Relaxed structures from a DFT study of the gas-phase ligand exchange SiH2I2 + Al(N(CH3)2)3 → SiHI2N(CH3)2 + AlH(N(CH3)2)2

They can include metastable forms and fragments. Learned potentials proposed many of the starting structures.

The products' complex (1 Al, 6 C, 20 H, 2 I, 3 N and 1 Si atoms, singlet), relaxed in ωB97X-D3(BJ):
33
pbc="F F F"
I 3.969 -1.636 1.376
Si 2.031 -1.051 -0.288
H 2.937 -0.013 -0.812
H -1.498 -1.884 -0.299
I 1.925 -3.313 -1.175
Al -0.755 -0.496 -0.129
C 0.535 -1.891 1.972
H 1.4 -2.085 2.622
H -0.344 -1.64 2.587
H 0.311 -2.792 1.39
N 0.811 -0.754 1.062
C 1.142 0.44 1.877
H 0.257 0.74 2.456
H 1.44 1.279 1.235
H 1.979 0.214 2.554
C 0.261 -0.923 -2.766
H -0.168 -1.917 -2.601
H -0.481 -0.307 -3.3
H 1.154 -1.027 -3.405
N 0.601 -0.285 -1.482
C 0.941 1.125 -1.753
H 0.071 1.658 -2.168
H 1.778 1.192 -2.468
H 1.25 1.644 -0.838
C -3.237 0.673 0.431
H -3.487 -0.386 0.261
H -3.594 0.944 1.445
H -3.821 1.277 -0.291
N -1.807 0.894 0.287
C -1.469 2.283 0.507
H -1.763 2.624 1.521
H -0.389 2.461 0.407
H -1.978 2.952 -0.215

The reactants' complex (1 Al, 6 C, 20 H, 2 I, 3 N and 1 Si atoms, singlet), relaxed in ωB97X-D3(BJ):
33
pbc="F F F"
I -0.705 2.813 -0.414
Si -1.113 1.237 -2.42
H -2.447 0.783 -2.873
H 0.131 0.706 -3.003
I -1.181 3.269 -3.974
Al 0.133 0.411 0.309
C 2.543 0.876 -1.256
H 3.439 1.432 -0.917
H 2.887 0.128 -1.999
H 1.899 1.595 -1.784
N 1.851 0.267 -0.14
C 2.735 -0.543 0.679
H 3.16 -1.397 0.115
H 2.193 -0.95 1.548
H 3.588 0.048 1.066
C -0.73 -1.378 2.353
H -1.698 -1.436 2.892
H -0.803 -2.045 1.477
H 0.039 -1.816 3.023
N -0.407 -0.026 1.955
C -0.226 0.857 3.087
H 0.002 1.882 2.751
H 0.603 0.535 3.75
H -1.14 0.915 3.712
C -0.734 -1.427 -1.714
H -1.359 -1.602 -2.608
H 0.32 -1.382 -2.017
H -0.869 -2.282 -1.032
N -1.121 -0.169 -1.048
C -2.483 -0.302 -0.489
H -3.201 -0.546 -1.289
H -2.516 -1.091 0.275
H -2.788 0.641 -0.016

The reactants' complex (1 Al, 6 C, 20 H, 2 I, 3 N and 1 Si atoms, singlet), relaxed in ωB97X-D3(BJ):
33
pbc="F F F"
I -2.848 1.171 4.28
Si -1.811 -0.083 2.307
H -2.731 0.507 1.319
H -2.07 -1.396 2.938
I 0.368 1.27 2.614
Al 0.357 0.364 0.127
C 3.162 0.458 -0.214
H 3.983 -0.162 0.198
H 3.521 0.878 -1.177
H 3.015 1.304 0.478
N 1.94 -0.303 -0.363
C 2.096 -1.433 -1.251
H 2.453 -1.132 -2.257
H 1.137 -1.958 -1.4
H 2.82 -2.175 -0.859
C -1.513 2.5 -0.523
H -2.464 2.28 -1.05
H -1.719 2.468 0.557
H -1.24 3.545 -0.77
N -0.455 1.583 -0.887
C -0.044 1.739 -2.271
H 0.796 1.065 -2.504
H 0.291 2.774 -2.483
H -0.867 1.513 -2.979
C -0.018 -2.1 1.465
H 0.547 -2.63 0.687
H 0.698 -1.709 2.2
H -0.689 -2.814 1.971
N -0.801 -0.99 0.883
C -1.787 -1.527 -0.073
H -1.294 -2.177 -0.813
H -2.551 -2.127 0.453
H -2.282 -0.703 -0.603
